We ran DFT (PBEsol) on Mg-site Co in ilmenite-type magnesium metasilicate (substitution level 1/8) and found that its net μ_spin per cell is 3 Bohr magnetons and its largest atomic spin magnetic moment is 2.486 Bohr magnetons. When Bi substituting for Te (site 2 of 3) in Cd4HgSe2Te3 in Cm (1 in 9) is calculated with r2SCAN meta-GGA (remark: doubtful: the moment doesn't fit the electron count, so bands are partly filled on this k-mesh), the net μ_spin per cell is 0.556 Bohr magnetons and the largest atomic spin magnetic moment is 0.111 Bohr magnetons. We ran DFT (PBEsol) on Na-site Cd in sodium hexatitanate in C2/m (substitution level 1/4) (remark: doubtful) and found that its net μ_spin per cell is 0.111 Bohr magnetons and its largest atomic spin magnetic moment is 0.017 Bohr magnetons. When Cu-site Hf in Cu₂BaO₂ in I4₁/amd (substitution level 1/12) is calculated with r2SCAN+D3(BJ) (remark: doubtful), the net μ_spin per cell is 0.407 Bohr magnetons and the largest atomic spin magnetic moment is 0.100 Bohr magnetons. We ran r2SCAN meta-GGA on W-site In in a sheet of MoWS₃Se (substitution level 1/6) (remark: doubtful: the moment doesn't fit the electron count, so bands are partly filled on this k-mesh) and found that its net μ_spin per cell is 1.5 Bohr magnetons and its largest atomic spin magnetic moment is 0.369 Bohr magnetons. We ran r2SCAN+rVV10 on Se-site As (site 1 of 2) in beta-selenium(IV) oxide in Pmc2₁ (substitution level 1/8) and found that its net μ_spin per cell is 1 Bohr magnetons and its largest atomic spin magnetic moment is 0.247 Bohr magnetons. When the neutral Mn vacancy in MnRb₃H₅ in I4/mcm (cell size N_atoms = 36) is calculated with r2SCAN+rVV10 (remark: not the ground state), the net μ_spin per cell is 13 Bohr magnetons and the largest atomic spin magnetic moment is 3.731 Bohr magnetons. When a neutral Re interstitial in PbReF6 in R-3 (32-atom cell) is calculated with DFT-LDA, the net μ_spin per cell is 9 Bohr magnetons and the largest atomic spin magnetic moment is 2.264 Bohr magnetons. When Te-site Sb (site 2 of 4) in ZnHg₂STe₂ in Cm (substitution level 1/12) is calculated with MS-B86bl (remark: doubtful), the net μ_spin per cell is 0.209 Bohr magnetons and the largest atomic spin magnetic moment is 0.026 Bohr magnetons. When Mn-site Ni in MnNaRb₂F₆ in I4/mmm (substitution level 1/4) is calculated with N12, the net μ_spin per cell is 13.03 Bohr magnetons and the largest atomic spin magnetic moment is 3.335 Bohr magnetons. When the neutral Hf vacancy in CrZr₂HfN₄ in I4̄m2 (cell size N_atoms = 32) is calculated with HSE06 hybrid DFT (remark: doubtful), the net μ_spin per cell is 12.83 Bohr magnetons. We ran r2SCAN meta-GGA on the neutral Ga vacancy in GaAl₃Sb₃As in R3m (cell size N_atoms = 32) (remark: doubtful: the moment doesn't fit the electron count, so bands are partly filled on this k-mesh) and found that its net μ_spin per cell is 1.889 Bohr magnetons and its largest atomic spin magnetic moment is 0.183 Bohr magnetons.